gas-phase electron-impact dissociative ionization WFCl₃ + e⁻ → Cl⁺ + WFCl₂ + 2e⁻ / B2GP-PLYP-D3(BJ)//ωB97X-D3(BJ) (remark: not checked against measurements) / thermodynamic threshold (T = 0 K) 16.74 eV
Lu-doped rocksalt Al₀.₈₃Sc₀.₁₇N with 8.33% of the cation sites substituted, stress-free, one quasi-random Al36Sc8Lu4N48 cell / r2SCAN+rVV10 (remark: this method missed its lab check) / ΔE vs. wurtzite (B4) 204.8 meV per formula unit
a-InGaZnO (In:Ga:Zn = 1:3:6), O atom (bonded to 1 In, 1 Ga and 1 Zn; 3.02 Å from the defect) at an O vacancy holding one H (charge +1; as H on metal; the missing O was bonded to 1 Ga and 3 Zn; nearest metals Zn at 1.8 Å, Zn at 1.9 Å, Zn at 2.3 Å, Ga at 2.8 Å and Zn at 3.3 Å) / LAK on r2SCAN geometries (remark: such values missed their lab check; a learned potential made the glass) / nuclear quadrupole coupling constant C_Q of ¹⁷O 4.87 MHz
B19 MoIr, r2SCAN structure, axes b < a < c / HSE06 / resistivity–mean free path product for transport along a, constant-λ approximation 6.59 ×10⁻¹⁶ Ω m² / ρ₀λ product along b (constant mean free path approximation) 6.15 ×10⁻¹⁶ Ω m² / (ρ₀λ)_c, constant mean free path 8.61 ×10⁻¹⁶ Ω m² / resistivity scaling figure of merit ρλ (constant-λ approximation, from orientation-averaged σ) 6.97 ×10⁻¹⁶ Ω m²
HfO₂ glass, reaction Hf-O + CH3OH → Hf-OCH3 + H-O of one molecule with one Hf-O bond, at one 2.4 Å bond picked for a low transition state, with the attacked Hf bonded to 6 O, and the leaving O to 4 Hf at angles of 88°, 122° and 132° to the bond, in the product / r2SCAN+rVV10 (remark: a learned potential made the glass; other bonds change too; the attacked bond doesn't fully break) / r(Hf_attacked–O_leaving) 2.67 Å / Hf···O separation of the attacked centre and the guest molecule's O 2.12 Å / r(O_mol···H_transferred) 2.31 Å / O···H distance (leaving atom to transferred atom) 1.00 Å
transition state of the gas-phase silylation Ru(Me-amd)2(CO)2 + SiH4 → Ru(Me-amd)(SiH3)(CO)2 + HMe-amd, singlet path; HMe-amd: N,N'-dimethylacetamidine, Me-amd: N,N'-dimethylacetamidinate / ωB97X-D3(BJ) / r(H–N) for the bond being formed 1.83 Å / H–N Mayer bond order (forming bond) 0.04
α-cristobalite SiO₂(101) terminated by 4.9 non-geminal single silanol groups per nm², reaction O-AlMe2* + H2O → O-AlMe(OH)* + CH4 (co-reactant's ligand exchange; following O-H* + AlMe3 → O-AlMe2* + CH4; the grafted Al is bonded to one O and one OH of the surface), 1.63 nm² cell / transition-state theory on RPBE//r2SCAN+rVV10 (remark: r2SCAN+rVV10 missed its lab check on barriers) / base-10 logarithm of the per-site rate (s⁻¹, per free site) of barrier crossing from the gas at 1 Torr and 200 °C 0.8 / base-10 logarithm of the per-site rate (s⁻¹, per free site) of barrier crossing from the gas at 1 Torr and 300 °C 1.0 / base-10 logarithm of the per-site rate (s⁻¹, per free site) of barrier crossing from the gas at 1 Torr and 400 °C 1.1 / log10 of the rate constant in s⁻¹ from the adsorbed state at 100 °C 1.4 / log10 of the rate constant in s⁻¹ from the adsorbed state at 200 °C 3.5 / log10 of the rate constant in s⁻¹ from the adsorbed state at 300 °C 4.9
hydroxylated m-ZrO₂(1̄11) with 4.5 × 10¹⁴ bridging OH/cm², reaction O-H* + MoO2Br2 → O-MoO2Br* + HBr, 1.33 nm² cell, gas at 10 Pa / transition-state theory on r2SCAN+rVV10 (remark: this method missed its lab check on sticking probabilities; with estimated vibrations) / log10 of the reverse rate constant in s⁻¹ at 250 °C 10.7 / log10 of the reactive uptake coefficient at 250 °C 0.0